compound; system; method; remark; zinc-67 quadrupolar coupling C_Q [MHz]
amorphous InGaZnO₄ (a-InGaZnO₄); "Zn atom (bonded to 4 O; 3.64 Å from the defect) at interstitial H (charge -1; as a hydroxyl; nearest metals In at 2.5 Å, Ga at 2.6 Å, Ga at 2.7 Å, In at 2.8 Å and Ga at 2.9 Å)"; HSE06 on r2SCAN geometries; "such values missed their lab check; a learned potential made the glass; metals trap two of the electrons, and in HSE06 such forms are almost never as stable as charge +1"; -23.2
gallium zinc oxide (amorphous, 1 Ga per 5 Zn); "Zn atom (bonded to 3 O and 1 H; to 4 O without the defect; 1.71 Å from the defect) at an O vacancy holding two H (charge 0; as two H on metals; the missing O was bonded to 2 Ga and 1 Zn; nearest metals Ga at 1.7 Å, Zn at 1.9 Å, Ga at 2.9 Å, Zn at 3.4 Å and Zn at 3.6 Å)"; LAK on r2SCAN geometries; "such values missed their lab check; a learned potential made the glass; includes a lasting rearrangement of the glass"; 12.2